{"compound": "cubic nickel disilicide", "space_group": "Fm3̄m, No. 225", "system": "niobium replacing silicon", "method": "r2SCAN", "remark": "not checked against measurements", "solution energy of Nb relative to bulk Nb and bulk Si [eV]": 0.63}
{"compound": "amorphous InGaZnO_x (In/Ga/Zn molar ratio 2/1/3)", "system": "O atom (bonded to 1 In, 1 Ga and 1 Zn; to 2 In, 1 Ga and 1 Zn without the defect; 2.18 Å from the defect) at interstitial H (charge +1; as a hydroxyl; nearest metals In at 2.5 Å, In at 2.7 Å, In at 2.8 Å, Zn at 2.9 Å and Zn at 3.1 Å)", "method": "r2SCAN", "remark": "such values missed their lab check; a learned potential made the glass", "¹⁷O NMR quadrupolar coupling parameter C_Q [MHz]": 4.29, "EFG asymmetry parameter η": 0.72}
{"compound": "orthorhombic antimony selenide", "space_group": "Pnma, No. 62", "system": "sulfur replacing selenium, Wyckoff position 4c, coordinated by 3 Sb at an average distance of 2.76 Å, most favourable growth conditions, Δμ_S = -0.53 eV and Δμ_Se = -0.48 eV relative to the elemental phases", "method": "r2SCAN+rVV10 with HSE06 band edges", "remark": "not checked against measurements", "formation energy E_f of the defect with charge +2 for a Fermi level at the top of the valence band [eV]": -0.01, "formation energy E_f of the defect with charge 0 for a Fermi level at the top of the valence band [eV]": 0.04, "defect formation energy E^f for a mid-gap Fermi level [eV]": 0.04}
{"compound": "H₁₂Si₁₀₈ model of a-Si:H with 10% H", "system": "reaction Si-Si + HCl → Si-Cl + H-Si of one molecule with one Si-Si bond, at one 2.43 Å bond picked for a low product, with the attacked Si bonded to 4 Si, and the leaving Si to 4 Si at angles of 62°, 91° and 119° to the bond", "method": "PBE0-D3(BJ) on r2SCAN+rVV10 geometries", "remark": "a learned potential made the glass; the molecule falls apart with no barrier", "theoretical Γ-point band gap of the product supercell [eV]": 2.24}
{"compound": "the gas-phase ion-pair formation e⁻ + Sb(NEtMe)2(OH) → Sb(NEtMe)(OH)⁻ + NEtMe⁺ (rearranged) + e⁻", "method": "B2GP-PLYP-D3(BJ)//ωB97X-D3(BJ)", "remark": "not checked against measurements", "thermodynamic threshold (T = 0 K) [eV]": 6.55}
{"compound": "chlorine adatom layer on the aluminum-terminated Ni₂Al₃(101̄1) surface", "system": "1.21 nm² surface supercell", "method": "optB88-vdW//rev-vdW-DF2", "remark": "not checked against measurements; the surface itself rearranges", "mean formation energy per adsorbate at 11.6 per nm², against Cl₂(g) [eV]": -2.17}
{"compound": "amorphous silicon oxycarbide with 9% C and no H (modelled as Si42C10O64)", "system": "reaction Si-C + H2S → Si-SH + H-C of one molecule with one Si-C bond, at one 1.93 Å bond picked as typical, with the attacked Si bonded to 2 O and 2 C, and the leaving C to 4 Si at angles of 108°, 111° and 127° to the bond", "method": "r2SCAN+rVV10", "remark": "the glass is a bond-switching model", "zero-point contribution to the precursor-state energy (referenced to the gas-phase molecule and pristine glass) [eV]": 0.05, "zero-point contribution to the energy of reaction (referenced to the isolated molecule and pristine glass) [eV]": 0.20}
{"compound": "Ag at the Σ5 (210)/[001] symmetric tilt GB in body-centred cubic W", "system": "one segregated atom for every 0.90 nm² of boundary", "method": "r2SCAN", "remark": "not checked against measurements", "surface segregation energy from a substitutional site in bulk W, solute left at its as-cleaved site (negative if bound) [eV]": -1.92}
{"compound": "HZO", "space_group": "Pc, No. 7", "system": "complex formed by a native oxygen interstitial and tantalum replacing hafnium, polar orthorhombic phase, Hf and Zr in alternate (001) planes, charge -2, spin 1/2, about C1 symmetry, nucleus: O with 2 Zr at 2.07 to 2.17 Å, 1 Hf at 2.08 Å and 1 Ta at 2.65 Å, 2.65 Å from the atom with the most spin", "method": "r2SCAN on HSE06 geometries", "C_Q(¹⁷O) [MHz]": -1.33, "∫(ρ↑ − ρ↓) dV over the atom's Voronoi cell [electrons]": 0.008}
{"compound": "β-silicon carbide", "system": "zinc replacing silicon, total magnetization (μB): 2 for q = 0, 1 for q = -1", "method": "HISS", "mass-weighted displacement ΔQ between charge states 0 and -1 [amu^½ Å]": 1.16, "largest shift in atomic position between the relaxed 0 and -1 charge states [Å]": 0.11}
{"compound": "(001) slab in vacuum with 6 cation layers cleaved from bulk θ-Al₂O₃ (space group C2/m)", "system": "indexing cell 11.8 × 2.9 × 5.6 Å, surface cell 2×1, HF coverage per face: 3 per 34 Å²", "method": "PBEsol on r2SCAN+rVV10 geometries", "remark": "not checked against measurements", "binding energy per adsorbed HF relative to the pristine film (negative for favorable binding) [eV]": -2.091}
{"compound": "2H-MoS2 (P63/mmc) with W on 4.17% of the Mo sites (7.7×10²⁰ cm⁻³)", "system": "bulk layered crystal, periodic array of neutral dopants, at the undoped r2SCAN+rVV10 lattice, no spin-orbit coupling", "method": "LAK on r2SCAN+rVV10 geometries", "remark": "the same calculation in HSE06 missed its lab check", "theoretical doping-induced band gap change between the host-like band edges [eV]": 0.001}
{"compound": "thermal ALD of Cu on Cu(111) from Cu(hfac)(cod), then O2, then NH3", "system": "doses: 10 Pa for 2 s then 100 Pa for 10 s then 100 Pa for 10 s, with 5 s purges, cod: 1,5-cyclooctadiene, hfac: hexafluoroacetylacetonate", "method": "a mean-field microkinetic model on RPBE//rev-vdW-DF2 (worse than guessing on published processes)", "remark": "this model missed its lab check; the precursor already loosens a ligand as it lands; the model has no sink for the precursor's carbon, so any that stays limits growth; saturation is unsure, as dense layers rebuild the surface; no growth of Cu, with solid Cu3N (which is unstable to its elements at 300 °C, and so stands for an impure film) favoured; that may be false, as this functional puts deposition too far uphill", "net Cu loading per cycle at T = 200 °C [atoms/nm²]": 0.00}
{"compound": "H₃PO₄-aided B-N bond scission by H2O in B(NH₂)(OH)-NHB(NH₂)₂ (cluster representing boron nitride), aqueous phase", "system": "3 additional explicit water molecules, 1 M etchant, associative mechanism", "method": "ωB97M-V/C-PCM//B3LYP-D4", "remark": "this method missed its lab check", "G(reactant complex) − G(separated reactants) at 25 °C [kJ mol⁻¹]": 18.2, "free energy of intermediate 1 (adduct) at 25 °C with respect to the separated reactants [kJ mol⁻¹]": 20.1, "second-intermediate free energy referenced to the free reactants (adduct, 25 °C) [kJ mol⁻¹]": -6.3, "ΔG(TS3, H transfer) vs. separated reactants at 25 °C [kJ mol⁻¹]": 22.5, "Gibbs energy of the third reaction intermediate (adduct) minus the summed Gibbs energies of the individual reactants at 25 °C [kJ mol⁻¹]": -19.7, "G(TS4) − G(separated reactants) for B-N cleavage at 25 °C [kJ mol⁻¹]": 12.0}
{"compound": "the reaction HfNF3* + H* → HfNF2* + HF* on Hf/N-terminated HfN(100)", "method": "rev-vdW-DF2", "remark": "this method missed its lab check; a much lower path may exist; the saddle is mainly another motion than the bond's breaking; a reactant or product has no intact minimum", "transition-state energy relative to the separately adsorbed reactants [eV]": 3.33}
{"compound": "CF2 adsorbed on bare TaC(100)", "system": "coverage 0.78 per nm², reacted: split into CF (on C and Ta) and F (on Ta), 1 C-F bond opened", "method": "r2SCAN+rVV10", "remark": "this method missed its lab check; other products may be lower", "reactive adsorption energy E_ads vs. gas-phase adsorbate (more negative = stronger binding) [eV]": -4.05}